First-principles data

According to r2SCAN+rVV10 with HSE06 band edges, Rb2PtC2(10-10)/InSbS3(001) has a valence band step from InSbS3 to Rb2PtC2 of 2.41 eV and a conduction band step from InSbS3 to Rb2PtC2 of 1.74 eV.

At the r2SCAN+rVV10 with dielectric-dependent hybrid r2SCAN band edges level, AlSb(100)/ZnTe(100), lattice match 2 shows a valence band step from ZnTe to AlSb of 0.16 eV.

At the r2SCAN+rVV10 level, P-4m2 HgCdTe2(001) [zincblende (100)] on P-4m2 InGaSb2(001) [zincblende (100)], fit 2 (remark: not checked against measurements) shows a valence band step from InGaSb2 to HgCdTe2 of -0.32 eV and a conduction band step from InGaSb2 to HgCdTe2 of -0.13 eV.

At the r2SCAN+rVV10 with dielectric-dependent hybrid r2SCAN band edges level, InGaAs2(100) [zincblende (110)]/cubic CdSe(110) (remark: not checked against measurements) shows a valence band step from CdSe to InGaAs2 of 1.06 eV and a conduction band step from CdSe to InGaAs2 of -0.10 eV.

According to r2SCAN+rVV10 with HSE06 band edges, 4H SiC(10-10) on Pmn21 Cu2CdGeS4(110) has a valence band step from Cu2CdGeS4 to SiC of -0.78 eV and a conduction band step from Cu2CdGeS4 to SiC of 0.66 eV.

According to r2SCAN+rVV10 with HSE06 band edges, Fm-3m GeTe(110) on R-3c Ba3W2O9(01-12) has a valence band step from Ba3W2O9 to GeTe of 3.63 eV and a conduction band step from Ba3W2O9 to GeTe of -1.01 eV.

At the r2SCAN+rVV10 with HSE06 band edges level, hexagonal CdSe(10-10)/rhombohedral MoS2(0001) shows a valence band step from MoS2 to CdSe of -0.41 eV and a conduction band step from MoS2 to CdSe of -0.37 eV.

According to r2SCAN+rVV10 with dielectric-dependent hybrid r2SCAN band edges, Fd-3m Ge(110) on F-43m SiGe(110), fit 2 (remark: this method missed its lab check) has a valence band step from SiGe to Ge of 0.36 eV and a conduction band step from SiGe to Ge of -0.04 eV.